Computed values

The etch step (*Si)2(*SiH)SiF + HF(g) → (*Si)2SiF2 + *SiH2 (HF breaking the Si-Si dimer bond; biaxially strained by -2%) on mono-H-terminated Si(100)-(2×1) (one H bonded to each dimer atom) (periodic surface cell, 1.14 nm² in area) was studied in r2SCAN+rVV10 (remark: this method missed its lab check on barriers), where its energy barrier from the adsorbed state equals 1.47 eV, its ΔE_TS (relative to the separated reactants) equals 1.09 eV and its energy barrier for the back reaction equals 2.61 eV. Within HSE06 ΔSCF on r2SCAN geometries, an In atom (with a share of the trapped electrons; neighbours O at 2.15, 2.20, 2.20, 2.21 and 2.56 Å; nearest metal In at 2.80 Å; 4.25 Å from the defect) at interstitial H (charge -1; as a hydroxyl; nearest metals Ga at 2.3 Å, Ga at 2.8 Å, In at 3.3 Å, In at 3.3 Å and In at 3.6 Å) in amorphous InGaZnO4 (cooled at 270 K/ps) (remark: not checked against measurements; a learned potential made the glass; metals trap two of the electrons, and in HSE06 such forms are almost never as stable as charge +1; without the cell's charged background, about 0.2 eV higher per unit of positive charge) is found to have an E_B(In 3d) − ⟨E_B(In 3d, defect-free film)⟩ of -0.39 eV. substitutional N at the O site in a-InGaZnO with In:Ga:Zn = 2:1:3 (O site, original bond lengths Ga–O 1.86 Å, Zn–O 1.99 and 2.07 Å, In–O 2.24 Å) was studied in HISS (remark: a learned potential made the glass; not checked against measurements, and a related check on crystals missed; a single hole may be bound too weakly; one site in one model), where its defect correlation energy U_eff equals -0.37 eV. tetragonal (P42/nmc) HfO2 with Gd on 6.25% of the cation sites, Ce on 3.12% of the cation sites and compensating vacancies on 1.56% of the O sites (stress-free, one quasi-random Hf29Gd2CeO63 cell) was studied in HSE06 (remark: the same calculation in r2SCAN+rVV10 missed its lab check; the tetragonal cell is distorted, and is tetragonal only on average; the cell is held, and may deform if free; linear only in small fields), where its average clamped static dielectric constant equals 37.8, its minimum principal static dielectric constant (clamped, constant strain) equals 20.1, its intermediate principal static dielectric constant at constant strain equals 38.8 and its largest principal static relative permittivity ε^S equals 54.3. The reaction [C4H10O2Si]H* + HfCp(NMe2)3 → [C4H10O2Si]Hf(C5H5)(NMe2)2* + HNMe2 (HfCp(NMe2)3 = (cyclopentadienyl)tris(dimethylamido)hafnium) at a full inhibitor layer of butyltrihydroxysilane (bound by Si(nBu)(OH)3 + H* → SiC4H11O2* + H2O; 2.8 per nm²), less one molecule per cell, on a-SiO2 slab with 4.1 surface OH per nm² (A = 1.45 nm², P = 10 Pa) was studied in transition-state theory on r2SCAN+rVV10 (remark: not checked against measurements; one patch of a glass that a learned potential made; the slab has a lower form; with estimated vibrations), where its log10 of the net rate per site in s⁻¹ at 150 °C, for this reaction in the absence of competing ones equals 4.1, its log10 of the net rate per site in s⁻¹ at 250 °C, for this reaction in the absence of competing ones equals 4.1 and its log10 of the net rate per site in s⁻¹ at 350 °C, for this reaction in the absence of competing ones equals 4.0. Interstitial H next to interstitial O in hexagonal La2O3 (P-3m1) (charge -1, on the O site with 6 La at 2.73 Å, atom: O with 1 H at 1.19 Å, 3 La at 2.28 to 2.36 Å and 2 O at 2.33 to 2.55 Å, part of the defect) was studied in PBEsol ΔSCF on r2SCAN geometries (remark: such values missed their lab check), where its O 1s XPS chemical shift vs. the mean of all oxygen sites in the defect-free crystal equals 0.11 eV. Within PBEsol + transition-state theory with r2SCAN vibrations, a missing Ca atom (VCa) in Ca1 Si2 (R-3m, no. 166) (remark: the same calculation in r2SCAN missed its lab check on diffusion in compounds) is found to have a log10 of the defect diffusivity in the basal plane in cm²/s at 300 °C of -11.5. Within r2SCAN+rVV10, C substituting for N at the 180° domain wall on (21-30) in wurtzite AlN (wall: IDB*, kink spacing: 2½ cells, step: motion of these kinks, biaxial strain normal to polar axis: +4%, defect charge: -1, wall area per defect: 83 Å²) (remark: not checked against measurements; uncorrected for its images' field, which can attract the wall) is found to have an activation energy for the domain wall to step through the defect (easier direction) of 0.506 eV, an energy barrier for the domain wall to step through the defect in the harder direction of 0.508 eV, an overall barrier to wall passage through the defect, lower-barrier direction of 0.728 eV and an overall activation energy for the domain wall to cross the defect, harder direction of 0.740 eV. SiHCl3 adsorbed on amorphous Al2O3 with 7.2 OH per nm² (1.11 nm² cell) was studied in transition-state theory on r2SCAN+rVV10 (remark: not checked against measurements; includes a surface proton's move; one patch of a glass that a learned potential made; the slab has a lower form), where its activation energy for molecular desorption from the Arrhenius equation at 250 °C equals 0.89 eV, its log₁₀ of the Arrhenius prefactor for desorption of the intact molecule, in s⁻¹, at 250 °C equals 17.6, its log10 of the molecular desorption rate constant in s⁻¹ at 150 °C equals 7.0, its log10 of the molecular desorption rate constant in s⁻¹ at 250 °C equals 9.0, its log10 of the molecular desorption rate constant in s⁻¹ at 350 °C equals 10.4 and its log10 of the molecular desorption rate constant in s⁻¹ at 450 °C equals 11.4. A Si atom (bonded to 1 F at 1.58 Å and 3 O at 1.58 to 1.62 Å; bonded to the added F; 4.4 Å into the amorphous SiO2 from the interface) at an O vacancy with added F (charge 0; spin moment 1 μB; 3.8 Å into the amorphous SiO2 from the interface) in a stack of SiO2 on Si0.75Ge0.25(001) strained to Si was studied in r2SCAN ΔSCF on HSE06 geometries (remark: atoms' shifts narrowly missed their lab check; one small model of the interface; the alloy is an ordered stand-in; the mean of any spin-split line; the frozen core made Si's shifts 12% too large in test molecules), where its Si 2p binding energy shift with respect to the same atom without the defect equals 0.56 eV. The ligand transfer F* + SiHCl(CH3)2 → Cl* + SiHF(CH3)2, which hands Cl to a top Hf atom (originally bonded to 6 F) on (100)-oriented HfF4 surface (periodic surface cell, 1.52 nm² in area) was studied in HSE06-D3(BJ)//r2SCAN+rVV10 (remark: r2SCAN+rVV10 missed its lab check on barriers), where its energy barrier from the adsorbed state equals 0.84 eV, its ΔE_TS (relative to the separated reactants) equals -0.12 eV, its reverse barrier from the adsorbed products equals 0.87 eV and its highest overall barrier between any state and a later state, with the desorption step counted equals 0.84 eV. Ru (P63/mmc) (under a constant hydrostatic tension of 2 GPa, in tension along [2-1-10], other stresses relaxed, stress and strain counted from the hydrostatic state) was studied in r²SCAN, where its lateral strain in the [0001] direction at 1% elongation equals -0.2 %, its lateral strain in the [0001] direction at 2.5% elongation equals -0.5 %, its lateral strain in the [0001] direction at 5% elongation equals -1.0 %, its lateral strain in the [0001] direction at 7.5% elongation equals -1.5 %, its lateral strain in the [0001] direction at 10% elongation equals -2.1 % and its lateral strain in the [0001] direction at 12.5% elongation equals -2.9 %. An O atom (bonded to H and C; donating an H bond to O) of intact adsorbed EtCOOH on amorphous HfO2 surface with OH at an areal density of 6.7 nm⁻² (surface coverage 0.84 nm⁻²) was studied in HSE06 ΔSCF on r2SCAN+rVV10 geometries (remark: not checked against measurements; one small patch, and a learned potential made the glass), where its core-level O 1s binding-energy shift (relative to O bonded to H and C in gaseous EtCOOH) equals -1.72 eV. a two-atom system of uncharged B and Mg in free space (lowest-energy state found, zero impact parameter, as a function of c.m. collision energy) was studied in scalar-relativistic ωB97M-V (remark: not checked against measurements), where its minimum internuclear distance at a collision energy of 1 eV equals 1.828 angstrom, its minimum internuclear distance at a collision energy of 3 eV equals 1.580 angstrom, its minimum internuclear distance at a collision energy of 10 eV equals 1.266 angstrom, its minimum internuclear distance at a collision energy of 30 eV equals 0.921 angstrom, its minimum internuclear distance at a collision energy of 100 eV equals 0.626 angstrom and its minimum internuclear distance at a collision energy of 300 eV equals 0.4297 angstrom. the gas-phase reaction WF6 + Si(NH2)4 → W(NHSi(NH2)3)F5 + HF (second reactant: a molecular model of an amino group; surface modeled: silicon nitride) was studied in transition-state theory with Eckart tunneling on PW6B95-D3(BJ)//ωB97X-D3(BJ) (remark: not checked against measurements; another of the model's groups binds in the highest saddle, which may lie too low), where its log10 of the high-pressure-limit rate constant (cm³ molecule⁻¹ s⁻¹) at 100 °C equals -23.3, its log10 of the high-pressure-limit rate constant (cm³ molecule⁻¹ s⁻¹) at 200 °C equals -21.7, its log10 of the high-pressure-limit rate constant (cm³ molecule⁻¹ s⁻¹) at 300 °C equals -20.6 and its log10 of the high-pressure-limit rate constant (cm³ molecule⁻¹ s⁻¹) at 400 °C equals -19.8. Within rev-vdW-DF2, single Ni atom on S-deficient freestanding monolayer 1H-NbS2, one S atom removed from the top surface (relaxed adsorption geometry, approach from above, periodic sheet of 47 atoms) is found to have an adatom-side work function of 5.98 eV. An In atom (bonded to 4 O; to 5 O without the defect; 2.92 Å from the defect) at interstitial H (charge -1; as H on metal; nearest metals In at 1.9 Å, In at 2.0 Å, In at 2.9 Å, In at 3.1 Å and In at 3.1 Å) in amorphous-phase In2O3 was studied in HSE06 on r2SCAN geometries (remark: such values missed their lab check, which had only other elements; a learned potential made the glass; usually not the lowest form at this charge; the sign means little, as η is near 1), where its ¹¹⁵In C_Q equals -121 MHz. Within HSE06-D3(BJ)//r2SCAN+rVV10, the etch step *NH2 + *NH → *N + NH3(g) (NH3 forming from NH2 and a neighbouring NH; once the site has reacted with 3 HF) on clean GaN(10-10) surface (simulation box with 0.99 nm² in-plane area) (remark: not checked against measurements; may include halogens' moves to other cations; other bonds change too; the initial surface may have a lower form) is found to have a reaction energy (to the separated products, at the best site found) of 2.69 eV. A Hf atom (bonded to 6 O at 2.04 to 2.16 Å; 3.4 Å into the monoclinic HfO2(010) from the electrode's outer plane) in a stack of metal-insulator-metal stack of monoclinic (010) HfO2 with (001) TiN electrodes and an additional oxygen dose of 3.7 × 10¹⁴ atoms/cm² was studied in LAK ΔSCF on r2SCAN geometries (remark: atoms' shifts narrowly missed their lab check; one small model of the interface; a final state screened by an electron from the metal, up to 1 eV under the poorly screened one; the oxide's binding energies are probably too high), where its Hf 4f BE shift vs. HfF4(g) (solid from E_F, gas from E_vac) equals -8.16 eV. A Ga atom (bonded to 4 O; 3.24 Å from the defect) at an O vacancy holding one H (charge -1; as H on metal; the missing O was bonded to 1 In, 1 Ga and 1 Zn; nearest metals Zn at 1.5 Å, Ga at 1.6 Å, In at 2.4 Å, Ga at 3.1 Å and Zn at 3.3 Å) in amorphous multicomponent oxide with In, Ga and Zn cations in a mole ratio of 1:3:2 was studied in LAK on r2SCAN geometries (remark: such values missed their lab check; a learned potential made the glass; the structure isn't a minimum in HSE06; metals trap two of the electrons, and in HSE06 such forms are almost never as stable as charge +1), where its ⁷¹Ga C_Q equals -19.8 MHz. Within HSE06 on r2SCAN+rVV10 geometries, monoclinic (P21/c) HfO2 with Ca on 9.38% of the cation sites and compensating vacancies on 4.69% of the O sites (stress-free, one quasi-random Hf29Ca3O61 cell) (remark: not checked against measurements; the polar phase is strongly distorted; a more distorted form of the stress-free polar phase is lower) is found to have a HOMO offset relative to the polar orthorhombic Pca2_1 phase, with levels aligned at the anions of 0.03 eV and a conduction-band-minimum shift from the polar Pca21 phase's value, anion-aligned of -0.47 eV. Within rev-vdW-DF2, atomic Br adsorbed on Mo/N-terminated β-Mo2N(001) (remark: this method missed its lab check on binding energies) is found to have a Gibbs free energy change on adsorption (harmonic) at 200 °C and 10 Pa of -3.02 eV, a Gibbs free energy change on adsorption (harmonic) at 300 °C and 10 Pa of -2.82 eV and a Gibbs free energy change on adsorption (harmonic) at 400 °C and 10 Pa of -2.62 eV. An Al atom occupying a Si lattice site (AlSi) in O4 Si1 Zr1 (I41/amd, no. 141) (most favourable atomic arrangement for each defect charge) was studied in HSE06 (remark: not checked against measurements), where its relaxation volume for q = -1, E_F at the VBM equals 5.1 Å³, its V_rel (q = -1, E_F = CBM) equals 0.7 Å³, its dΔE_f/dε for (001) in-plane biaxial strain (positive in tension), q = -1, ε_F = 0 at the VBM equals -31 meV/% and its dE_f/dε (uniaxial stress ∥ [100], tensile ε > 0, q = -1, E_F = E_VBM) equals -15 meV/%. a rutile TiO2 supercell (16 formula units) containing 1 oxygen vacancy and 2 Al substituting for Ti (lowest arrangement found, (101) film at 0% biaxial strain, space group Fmm2, the ideal rutile cell's axes, single domain at 0 K and fixed strain) was studied in LDA (remark: the same calculation in r2SCAN+rVV10 missed its lab check; functionals give different space groups; for one orientation of the dopants; the cell is polar, so this may be a frozen ferroelectric's response; undoped rutile TiO2 comes out much too soft), where its effective out-of-plane k value over ±1 MV/cm equals 175, its induced out-of-plane polarisation at a field of 1 MV/cm, in the stiffer sense equals 15.23 μC/cm2 and its energy density ∫E dP on charging to 1 MV/cm in the stiffer of the two out-of-plane directions equals 6.00 J/cm³.